Simulation summary

HSE06 run on monoclinic ZrO2 (P21/c), interstitial O next to interstitial O, charge +1, spin 1/2, about C1 symmetry, nucleus: Zr with 8 O at 2.10 to 2.28 Å, 2.22 Å from the atom with the most spin (remark: the isotropic part lacks core polarization) finished: axial ⁹¹Zr hyperfine coupling b (A∥ = a + 2b) = -0.32 MHz
PBEsol run on a single Cu adatom on Si(100)-(2×1), with one H on each dimer atom, unreacted with the surface (remark: the same calculation in r2SCAN+rVV10 missed its lab check; an atom lies within the surface) finished: binding energy against the free atom (positive if bound) = 2.53 eV